{"formula": "gaseous SiHBrI", "case": "name: bromoiodosilyl radical", "xc": "ωB97M-V//ωB97X-D3(BJ)", "energy change of the cation on relaxation from the neutral geometry [eV]": -0.97, "ΔE for anion relaxation from the neutral equilibrium structure [eV]": -0.90}
{"formula": "gaseous GaMe2(acac)", "case": "name: (acetylacetonato)dimethylgallium", "xc": "ωB97M-V//ωB97X-D3(BJ)", "energy change of the cation on relaxation from the neutral geometry [eV]": -0.34}
{"formula": "gaseous SeS", "case": "name: selenium monosulfide", "xc": "ωB97M-V//ωB97X-D3(BJ)", "energy change of the cation on relaxation from the neutral geometry [eV]": -0.10, "ΔE for anion relaxation from the neutral equilibrium structure [eV]": -0.16}
{"formula": "gaseous LaOCl", "case": "name: chlorooxolanthanum", "xc": "ωB97M-V//ωB97X-D3(BJ)", "energy change of the cation on relaxation from the neutral geometry [eV]": -0.24, "ΔE for anion relaxation from the neutral equilibrium structure [eV]": 0.00}
{"formula": "gaseous WH2Cl2", "case": "name: dichlorodihydridotungsten", "xc": "ωB97M-V//ωB97X-D3(BJ)", "energy change of the cation on relaxation from the neutral geometry [eV]": -0.33, "ΔE for anion relaxation from the neutral equilibrium structure [eV]": -0.36}
{"formula": "gaseous GeBrI3", "case": "name: bromotriiodogermane", "xc": "ωB97M-V//ωB97X-D3(BJ)", "cation energy change on optimisation from the neutral molecule's geometry (cation isomerises) [eV]": -0.56, "ΔE for anion relaxation from the neutral equilibrium structure [eV]": -0.86}
{"formula": "gaseous Te(NH2)2", "case": "name: diamidotellurium", "xc": "ωB97M-V//ωB97X-D3(BJ)", "energy change of the cation on relaxation from the neutral geometry [eV]": -0.52}
{"formula": "gaseous FeF2(CO)", "case": "name: carbonyldifluoroiron", "xc": "ωB97M-V//ωB97X-D3(BJ)", "energy change of the cation on relaxation from the neutral geometry [eV]": -0.28}
{"formula": "gaseous NiO(OH)", "case": "name: hydroxooxonickel", "xc": "ωB97M-V//ωB97X-D3(BJ)", "remark": "a ground state's spin is unsure; spin-contaminated", "energy change of the cation on relaxation from the neutral geometry [eV]": -0.07}
{"formula": "gaseous CaH2", "case": "name: calcium dihydride", "xc": "ωB97M-V//ωB97X-D3(BJ)", "cation energy change on optimisation from the neutral molecule's geometry (cation isomerises) [eV]": -2.23, "ΔE for anion relaxation from the neutral equilibrium structure [eV]": -0.37}
{"formula": "gaseous HfCl4(PMe3)", "case": "name: tetrachloro(trimethylphosphine)hafnium", "xc": "ωB97M-V//ωB97X-D3(BJ)", "energy change of the cation on relaxation from the neutral geometry [eV]": -0.99, "ΔE for anion relaxation from the neutral equilibrium structure [eV]": -0.45}
{"formula": "gaseous W(CO)4(OH2)", "case": "name: aquatetracarbonyltungsten", "xc": "ωB97M-V//ωB97X-D3(BJ)", "energy change of the cation on relaxation from the neutral geometry [eV]": -0.25, "ΔE for anion relaxation from the neutral equilibrium structure [eV]": -0.41}
{"formula": "gaseous Ta(tBu)F4", "case": "name: (tert-butyl)tetrafluorotantalum", "xc": "ωB97M-V//ωB97X-D3(BJ)", "energy change of the cation on relaxation from the neutral geometry [eV]": -1.42, "ΔE for anion relaxation from the neutral equilibrium structure [eV]": -0.58}
{"formula": "gaseous Pd(allyl)2", "case": "name: bis(allyl)palladium", "xc": "ωB97M-V//ωB97X-D3(BJ)", "energy change of the cation on relaxation from the neutral geometry [eV]": -0.32}
{"formula": "gaseous SiCl2(OH)", "case": "name: dichloro(hydroxo)silicon", "xc": "ωB97M-V//ωB97X-D3(BJ)", "energy change of the cation on relaxation from the neutral geometry [eV]": -1.39, "ΔE for anion relaxation from the neutral equilibrium structure [eV]": -1.14}
{"formula": "gaseous CrMe2", "case": "name: dimethylchromium", "xc": "ωB97M-V//ωB97X-D3(BJ)", "remark": "spin-contaminated", "cation energy change on optimisation from the neutral molecule's geometry (cation isomerises) [eV]": -1.81, "ΔE for anion relaxation from the neutral equilibrium structure [eV]": -0.53}